When the (110) surface of PtSi (space group I4/mcm) (11.6 Å film) is calculated with PBEsol, the WF is 4.41 eV. Experiment gives PtSi (Pnma) a work function of 5.4 eV (300 K).
We ran TM on a (001) film of RhNbO4 (about 13 Å thick (on the ordered crystal's own axes), with Se for the outermost O) and found that its ionization potential (IP) is 5.39 eV.
When hexagonal Fe6SiGe2 (space group P-62m) is calculated with BEEF-vdW, the magnetization M is 1.34 μ_B/atom.
When a neutral Ag vacancy (6-fold site) in Ca3Ag4Al7 (space group P-1) (28-atom cell) is calculated with PBEsol, the DOS near E_F (about ±0.4 eV) is 0.404 states/eV per atom.
When a neutral Ni vacancy (next to 4 Ga and 8 Ni) in FeNi6Ga (space group P4/mmm) (32-atom cell) is calculated with PBEsol, the DOS near E_F (about ±0.4 eV) is 0.850 states/eV per atom, the spin polarization near E_F is -31.61 %, the cell spin magnetic moment is 20.6 μ_B and the highest spin moment of any atom is 2.782 μ_B.
When a (10-10)-oriented surface of hexagonal YScIr (space group P-62m) (t_film = 12.2 Å) is calculated with r²SCAN+SOC, the WF is 2.93 eV.
We ran PBEsol on orthorhombic Ti5VGa6 (space group Immm) and found that its DOS near E_F (about ±0.4 eV) is 0.687 states/eV per atom, its Hill-averaged shear modulus G_H is 79.20 GPa, its E_Hill is 198.6 GPa, its ν_VRH is 0.254, its isotropic aggregate V_P is 6.022 km s⁻¹ and its transverse acoustic velocity v_T in polycrystalline form is 3.459 km s⁻¹.
We ran r2SCAN on N substituting for O (site 1 of 2) in K2Zn3O4 (space group C2/c) (1 in 16) and found that its lattice parameter a is 14.81 Å, its b-axis length is 6.343 Å, its lattice parameter c is 5.746 Å, its mean distance between the dopant and its 3 nearest neighbours is 1.972 Å and its change in average atomic volume is 0.853 %.
When Sn on the Bi site in rhombohedral BiFeO3 (space group R-3) (sublattice concentration 1/8) is calculated with r2SCAN, the cell spin magnetic moment is 1 μ_B and the highest spin moment of any atom is 4.060 μ_B.
When monoclinic Ag4Al5 (space group C2/m) is calculated with LDA, the DOS near E_F (about ±0.4 eV) is 0.336 states/eV per atom.
We ran r2SCAN on a (010)-oriented surface of orthorhombic ordered Hg0.4Zn0.6S0.4Te0.6 (space group Imm2) (t_film = 6.4 Å) and found that its surface energy γ is 0.28 J/m2.
We ran HSE06 on the (11-20) surface of NaLiO2 (space group P63/mmc) (8.2 Å film) and found that its ionization potential (IP) is 4.66 eV.